formula & system & method & remark & result \\
\hline
a-HfO$_{2}$/a-Al$_{2}$O$_{3}$ interface with a nearby oxygen vacancy & 0.5 Å deep in the a-Al$_{2}$O$_{3}$ layer measured from interface 2, bonded to 2 Al and 1 Hf & HSE06 hybrid DFT & one site in one model; a metastable level; the glass itself may hold the carrier; this method missed its lab check; includes rebonding & vertical level above valence band of amorphous HfO2 (charge -1 to 0) 3.59 eV; relaxation energy after the vertical transition (charge -1 to 0) 1.44 eV; mass-weighted displacement ΔQ between the charge states (0/-1) 8.1 amu^½ Å \\
oxygen interstitial close to the amorphous HfO$_{2}$/amorphous SiO$_{2}$ interface & 1.8 Å into the amorphous HfO2 from interface 2, bonded to 4 Hf at charge +2, bonded to 2 Hf + 1 Si at charge -2 & HSE06 hybrid DFT & one site in one model; a metastable level; includes a wider rearrangement of the stack; the defect moves or rebonds away from this site; not converged with the cell's size; its depth differs with its charge; this method missed its lab check; includes rebonding & vertical level above valence band of amorphous HfO2 (charge -1 to -2) 3.50 eV; relaxation energy after the vertical transition (charge -1 to -2) 2.42 eV; mass-weighted displacement ΔQ between the charge states (-1/-2) 29.6 amu^½ Å \\